When L21 FeCo2Si is calculated with r²SCAN, the calculated density is 7.63 g cm⁻³, the E_hull (compound itself excluded from the hull) is -43 meV per atom and the cohesive energy is 5.11 eV atom⁻¹.